DFT results

lutetium tantalate in No. 65 was studied in PBEsol, where its harmonic average of the effective mass of holes over crystal directions equals 2.179 m_0, its arithmetic mean of the Voigt and Reuss shear moduli equals 90.81 GPa and its Young's modulus E in the Hill approximation equals 236.8 GPa.
Within PBE, TaNb2VO10 in P-4 (-3.6% biaxial strain in the (001) plane) is found to have a harmonic average of the effective mass of holes over crystal directions of 1.865 m_0.
Within LDA, spinel cadmium gallate in No. 227 is found to have a harmonic average of the effective mass of holes over crystal directions of 1.492 m_0.
Within PBE, Ge5SiN8 in R-3m (+3% biaxial strain in the (0001) plane) is found to have a harmonic average of the effective mass of holes over crystal directions of 0.784 m_0 and a mean in-plane stress σ_∥ (positive = tensile) of 14.81 GPa.
SnPbSiO6 in No. 3 was studied in PBE (remark: doubtful), where its harmonic average of the effective mass of holes over crystal directions equals 5.069 m_0.
GaAl2PAs2 in No. 156 (uniaxial strain ∥ [0001]: -0.75%) was studied in PBEsol+D3, where its harmonic average of the effective mass of holes over crystal directions equals 0.204 m_0, its total energy per atom referenced to zero strain equals 0.525 meV atom⁻¹ and its uniaxial normal stress (compression negative) equals -1.007 GPa.
YAl2GaN4 in No. 65 was studied in PBE, where its harmonic average of the effective mass of holes over crystal directions equals 0.619 m_0.
Within r²SCAN, La2LuAlO6 in No. 12 (uniaxial strain ∥ [001]: -0.8%) is found to have a harmonic average of the effective mass of holes over crystal directions of 1.407 m_0, a total energy per atom referenced to zero strain of 0.739 meV atom⁻¹ and a uniaxial normal stress (compression negative) of -2.151 GPa.
Within optB88-vdW, W2Mo2S3Te5 in Pm is found to have a harmonic average of the effective mass of holes over crystal directions of 1.883 m_0.
Within PBE, Ca2ZrSnO6 in P4/mmm (remark: doubtful) is found to have a harmonic average of the effective mass of holes over crystal directions of 1.387 m_0.
Within PBE, β-silicon nitride (strained +1.5% in shear between [11-20] and [1-100]) is found to have a harmonic average of the effective mass of holes over crystal directions of 1.039 m_0, a total energy per atom referenced to zero strain of 0.808 meV atom⁻¹ and a τ of 1.660 GPa.
Mg2Cd4Se3Te3 in No. 156 (uniaxial strain ∥ [11-20]: -2.4%) was studied in PBEsol, where its harmonic average of the effective mass of holes over crystal directions equals 0.215 m_0, its total energy per atom referenced to zero strain equals 2.353 meV atom⁻¹ and its uniaxial normal stress (compression negative) equals -0.989 GPa.
Within mBJ, Y3Si6N11 in No. 100 ([001] axis strained by +2%, remaining dimensions unchanged) is found to have a harmonic average of the effective mass of holes over crystal directions of 1.711 m_0.
Mg5Cd3Se8 in P222 was studied in WC, where its harmonic average of the effective mass of holes over crystal directions equals 0.387 m_0, its arithmetic mean of the Voigt and Reuss shear moduli equals 14.93 GPa and its Young's modulus E in the Hill approximation equals 40.95 GPa.
Within r²SCAN, In2GaP3 in No. 9 is found to have a harmonic average of the effective mass of holes over crystal directions of 0.206 m_0.
Within GFN1-xTB (tight binding), AlB3N4 in No. 156 (remark: doubtful) is found to have a harmonic average of the effective mass of holes over crystal directions of 2.409 m_0.
HfZrTiSiO8 in No. 3 (-2% equibiaxial strain in (100)) was studied in PBEsol (remark: doubtful), where its harmonic average of the effective mass of holes over crystal directions equals 2.551 m_0.
Within PBE, Zr2GeSiO8 in No. 82 (uniaxial strain ∥ [001]: -2.4%) (remark: doubtful) is found to have a harmonic average of the effective mass of holes over crystal directions of 2.647 m_0.
ordered GaP0.5As0.5 in No. 31 was studied in SCAN, where its harmonic average of the effective mass of holes over crystal directions equals 0.183 m_0.
Within LDA, ordered Ge1.5Si1.5N4 in No. 6 (biaxially strained by +1.5% in the (001) plane, cell otherwise fixed) is found to have a harmonic average of the effective mass of holes over crystal directions of 1.114 m_0.
A 2D sheet of ordered Mo0.5W0.5S2 (uniaxially strained in-plane by +4.5%, normal to a shortest lattice vector) was studied in LAK, where its harmonic average of the effective mass of holes over crystal directions equals 1.912 m_0.
InAlO3 in R3m (-3% biaxial strain in the (11-20) plane) was studied in AM05 (remark: doubtful), where its harmonic average of the effective mass of holes over crystal directions equals 1.579 m_0.
Within PBE, Ag5FBr4 in No. 139 (remark: doubtful) is found to have a harmonic average of the effective mass of holes over crystal directions of 8.486 m_0.
ordered Hg0.2Zn0.8S in No. 119 was studied in PBE, where its harmonic average of the effective mass of holes over crystal directions equals 0.331 m_0.
YScInN3 in No. 156 ([0001] axis strained by -3%, remaining dimensions unchanged) was studied in r²SCAN, where its harmonic average of the effective mass of holes over crystal directions equals 0.604 m_0.
Within PBE+D3, Li8SiGeO8 in No. 38 (uniaxial strain ∥ [010]: +0.5%) is found to have a harmonic average of the effective mass of holes over crystal directions of 2.774 m_0.
Within GLLB-SC, GaB3N3P in No. 25 (at p = 4 GPa) (remark: doubtful) is found to have a harmonic average of the effective mass of holes over crystal directions of 0.494 m_0.
Within r²SCAN, ordered Sn0.5Si0.5O2 in No. 109 is found to have a harmonic average of the effective mass of holes over crystal directions of 1.412 m_0.
emplectite (CuBiS2) (+2.4% equibiaxial strain in (001)) was studied in PBE, where its harmonic average of the effective mass of holes over crystal directions equals 2.189 m_0 and its total energy per atom referenced to zero strain equals 4.134 meV atom⁻¹.
Within PBE, Ba2TiSnO6 in P4/mmm (-2.4% uniaxial strain along [001]) (remark: doubtful) is found to have a harmonic average of the effective mass of holes over crystal directions of 1.156 m_0.
Within r²SCAN, Pb2HfZrO6 in No. 107 (-2% equibiaxial strain in (110)) is found to have a harmonic average of the effective mass of holes over crystal directions of 0.548 m_0, a total energy per atom referenced to zero strain of 11.71 meV atom⁻¹ and a mean in-plane stress σ_∥ (positive = tensile) of -6.621 GPa.
AlPSe4 in I222 was studied in r2SCAN+D3(BJ), where its harmonic average of the effective mass of holes over crystal directions equals 1.343 m_0.